Within r2SCAN meta-GGA, Sr2Bi (I4/mmm, no. 139) is found to have a calculated density of 5.38 g/cm^3, an energy above the lowest-energy combination of other phases of 24 meV atom⁻¹, a cohesive energy of 2.90 eV atom⁻¹ and a density of states at the Fermi level of 0.30 per eV per atom. In experiments on it, the density is 5.75 g/cm³ (La2Sb type, X-ray diffraction). Rb2NaOsO6 (Cc, no. 9) was studied in r2SCAN meta-GGA, where its calculated density equals 5.17 g/cm^3 and its cohesive energy equals 4.20 eV atom⁻¹.